Computed values

Formula, Space group, Theory, Remark, "Calculated smallest direct band-gap energy E_g,dir [eV]", Bandgap calculated with spin–orbit coupling (SOC) [eV], experimental value
CsNdS2, P63/mmc, HSE06 hybrid DFT, 4f levels left out, 3.50, 3.02, -
alpha-Bi2Se3, -, HSE06 hybrid DFT, -, 0.68, 0.10, "band gap 0.27 eV (tetradymite, 298 K)"